amorphous InGaZnO4 generated with a cooling rate of 3 K/ps, O atom (bonded to 2 In, 1 Ga and 1 Zn at 1.87 to 2.52 Å), defect-free, quenched sample 4 | r2SCAN meta-GGA (remark: such values missed their lab check; a learned potential made the glass) | nuclear quadrupole coupling constant C_Q of ¹⁷O -2.62 MHz | quadrupole asymmetry parameter η 0.61